[BEEF-vdW against the same mixture] orthorhombic ScTe5 [Cmcm], compare: mixture: formation energy from competing phases (BEEF-vdW) = 45 meV per atom
[BEEF-vdW against the same mixture] tetragonal CuZnS2 [P-4m2], compare: mixture: formation energy from competing phases (BEEF-vdW) = 25 meV per atom
[BEEF-vdW against the same mixture] orthorhombic LaRhBi [Pnma], compare: mixture: formation energy from competing phases (BEEF-vdW) = 16 meV per atom